ZrNb4Mn5 [P4/mmm, tetragonal]; r2SCAN meta-GGA; C33: 421.9 GPa; C44: 70.94 GPa; Poisson's ratio from the Hill-averaged bulk and shear moduli: 0.300; v_L (polycrystal): 6.412 km s⁻¹; transverse wave speed c_T in a polycrystalline solid: 3.429 km s⁻¹; Θ_D (elastic): 467.2 K